1. half-Heusler TiIrAs (F-43m), electrons: HSE06 with spin–orbit coupling maximum power factor per unit relaxation time (PF/τ) at 300 K 25 ×10¹⁰ W/(m K² s), maximum power factor per unit relaxation time (PF/τ) at 600 K 74 ×10¹⁰ W/(m K² s), maximum power factor per unit relaxation time (PF/τ) at 900 K 110 ×10¹⁰ W/(m K² s)
2. Ba2OSe (P4/nmm, #129), n-type carriers: HSE06 with spin–orbit coupling maximum power factor per unit relaxation time (PF/τ) at 300 K 3.3 ×10¹⁰ W/(m K² s), maximum power factor per unit relaxation time (PF/τ) at 600 K 8.9 ×10¹⁰ W/(m K² s), maximum power factor per unit relaxation time (PF/τ) at 900 K 15 ×10¹⁰ W/(m K² s)
3. Ag2HgSnTe2Se2 (C2, #5), n-type carriers: HSE06 with spin–orbit coupling maximum power factor per unit relaxation time (PF/τ) at 300 K 2.4 ×10¹⁰ W/(m K² s), maximum power factor per unit relaxation time (PF/τ) at 600 K 8.4 ×10¹⁰ W/(m K² s), maximum power factor per unit relaxation time (PF/τ) at 900 K 18 ×10¹⁰ W/(m K² s)
4. BiN2F3 (P21/m, #11), free holes: HSE06 with spin–orbit coupling maximum power factor per unit relaxation time (PF/τ) at 300 K 13 ×10¹⁰ W/(m K² s), maximum power factor per unit relaxation time (PF/τ) at 600 K 21 ×10¹⁰ W/(m K² s), maximum power factor per unit relaxation time (PF/τ) at 900 K 27 ×10¹⁰ W/(m K² s)
5. molybdenum sulfide MoS2 (P-6m2, #187), free holes: HSE06 with spin–orbit coupling maximum power factor per unit relaxation time (PF/τ) at 300 K 6.0 ×10¹⁰ W/(m K² s), maximum power factor per unit relaxation time (PF/τ) at 600 K 20 ×10¹⁰ W/(m K² s), maximum power factor per unit relaxation time (PF/τ) at 900 K 39 ×10¹⁰ W/(m K² s)
6. intermetallic TbCu4In (F-43m, #216), free holes: HSE06 maximum power factor per unit relaxation time (PF/τ) at 300 K 52 ×10¹⁰ W/(m K² s), maximum power factor per unit relaxation time (PF/τ) at 600 K 150 ×10¹⁰ W/(m K² s), maximum power factor per unit relaxation time (PF/τ) at 900 K 230 ×10¹⁰ W/(m K² s)
7. BaMg(SeO4)2 (R-3, #148), free holes: HSE06 with spin–orbit coupling (remark: The holes are so heavy that they may hop rather than move in bands, which the calculation assumes) maximum power factor per unit relaxation time (PF/τ) at 300 K 12 ×10¹⁰ W/(m K² s), maximum power factor per unit relaxation time (PF/τ) at 600 K 18 ×10¹⁰ W/(m K² s), maximum power factor per unit relaxation time (PF/τ) at 900 K 18 ×10¹⁰ W/(m K² s)
8. Li2MgSiO4 (P21/c), electrons: HSE06 with spin–orbit coupling maximum power factor per unit relaxation time (PF/τ) at 300 K 3.0 ×10¹⁰ W/(m K² s), maximum power factor per unit relaxation time (PF/τ) at 600 K 8.2 ×10¹⁰ W/(m K² s), maximum power factor per unit relaxation time (PF/τ) at 900 K 15 ×10¹⁰ W/(m K² s)